compound	method	remark	shortest interatomic distance to S at the equilibrium adsorption site (lowest in energy) [Å]	vertical adatom height in the most favourable adsorption site, referenced to the clean surface's outermost atom [Å]	Bader charge at the lowest-energy site [e]	unsigned Hirshfeld spin moment of the adatom in its ground-state adsorption site [Bohr magnetons]
a single Nb adatom on monolayer 1T-SnS2	r2SCAN+rVV10	-	2.34	-0.06	1.48	0.33
single Mn adatom on single-layer MoS₂ with its in-plane lattice constant expanded by 3% in both directions	r2SCAN+rVV10	may depend on the cell and k-mesh; functionals disagree on its spin	2.52	1.63	0.81	5.34
a single Sb adatom on monolayer 1T-HfS2	r2SCAN+rVV10	-	2.43	1.94	0.35	0.83